formula  case  method  adsorbate Al–O bond length [Å]  adsorbate C–O bond length [Å]  maximum C-N bond length within the adsorbate [Å]
Al(CH3CH(CH2)CH3)2(dmap) adsorbed on Al/Cu-terminated η2-CuAl(001) (axes b < c < a)  dmap: 1-dimethylamino-2-propoxide  rev-vdW-DF2  1.91  1.45  1.50